DFT results

4H-silicon carbide [P63mc], aluminum-oxygen pair (Al_Si–O_C), 4H polytype, charge 0, spin 1/2, on the hexagonal site of C and the quasi-cubic site of Si, about C1 symmetry, nucleus: Si with 4 C at 1.87 to 1.89 Å, 2.9 Å from the atom with the most spin, the 2nd highest in isotropic coupling's size of 3 such by DFT-HSE06 (remark: the isotropic part lacks core polarization) => weakest principal silicon-29 hyperfine coupling -27.8 MHz, ²⁹Si hyperfine parameter A2 (principal values ordered by magnitude) -28.7 MHz, ²⁹Si principal hyperfine coupling constant of largest magnitude -33.9 MHz
silicon, germanium-copper pair (Ge_Si–Cu_i), charge 0, spin 1/2, about C2v symmetry, nucleus: Si with 4 Si at 2.35 to 2.36 Å, 4.8 Å from the atom with the most spin, mean of 2 alike by DFT-HSE06 (remark: probably depends on the cell's size; the isotropic part lacks core polarization) => weakest principal silicon-29 hyperfine coupling -57.1 MHz, ²⁹Si hyperfine parameter A2 (principal values ordered by magnitude) -57.2 MHz, ²⁹Si principal hyperfine coupling constant of largest magnitude -62.3 MHz
hafnium orthosilicate [I41/amd], manganese replacing hafnium, charge -1, spin 2, about C2v symmetry, nucleus: Si with 4 O at 1.61 to 1.63 Å, 2.85 Å from the atom with the most spin by DFT-HSE06 (remark: the isotropic part lacks core polarization) => weakest principal silicon-29 hyperfine coupling 0.74 MHz, ²⁹Si hyperfine parameter A2 (principal values ordered by magnitude) -0.92 MHz, ²⁹Si principal hyperfine coupling constant of largest magnitude 1.14 MHz